Within HSE06, a vacancy of O next to interstitial H in monoclinic HfO2 (P21/c) (charge -2, spin 1/2, on the O site with 4 Hf at a mean 2.20 Å, about C1 symmetry, nucleus: O with 4 Hf at 2.06 to 2.31 Å and 1 H at 2.21 Å, 4.02 Å from the atom with the most spin) is found to have a ¹⁷O Fermi contact term of -7.43 MHz, an anisotropic part b of the ¹⁷O hyperfine interaction (A∥ = a_iso + 2b) of -2.83 MHz, an oxygen-17 quadrupole coupling constant (QCC) of -0.81 MHz, a quadrupolar asymmetry parameter η_Q of 0.79, a N↑ − N↓ in the atom's Voronoi cell of 0.041 electrons and a s contribution to the site's PAW-sphere spin magnetisation of 0.001 electrons.